When Mg3Cu4O7 (R3m) is calculated with DFT-PBE, the DOS within ~0.4 eV of EF is 0.657 states/eV per atom, the spin polarization near the Fermi level is -11.35 % and the maximum site-projected spin moment is 0.357 μB. When Ti6ZrN7 (#12) (biaxially strained by +1.6% in the (001) plane) is calculated with SCAN, the DOS within ~0.4 eV of EF is 0.417 states/eV per atom. We ran DFT-PBE on CuAgAsS3 (#9) (remark: doubtful) and found that its DOS within ~0.4 eV of EF is 0.581 states/eV per atom. When NbTaO4 (#14) (biaxially strained by +2.4% in the (100) plane) is calculated with DFT-PBEsol, the DOS within ~0.4 eV of EF is 0.418 states/eV per atom, the E(ε) − E(0) is 15.87 meV per atom and the average in-plane normal stress (+ tensile, − compressive) is 9.601 GPa.